Ni3CuO (#221)
functional: r2SCAN
bulk elastic modulus: 176 GPa